Q: What does r2SCAN give for CoAgSn₄ [P4/mmm] (lattice fixed to that of CoCuSn₄)?
A: The lowest zone-center optical phonon frequency (negative if imaginary) is 78.95 cm^-1.

Q: What does PET-OMAD-S (machine-learned potential) give for Ti₃Nb₃Si₄ [Amm2]?
A: The lowest zone-center optical phonon frequency (negative if imaginary) is 126.7 cm^-1.

Task: estimate the PET-MAD-S 1.6 (machine-learned potential) result for Al5As4Sb [R3m].
Answer: lowest zone-center optical phonon frequency (negative if imaginary) 45.63 cm^-1

Task: estimate the PBEsol result for BaTl₂S₂Se₂ [Cccm].
Answer: lowest zone-center optical phonon frequency (negative if imaginary) 25.43 cm^-1